We ran r2SCAN meta-GGA on Ge(110) covered by Mg and found that its interface energy E_int is 0.202 J m-2.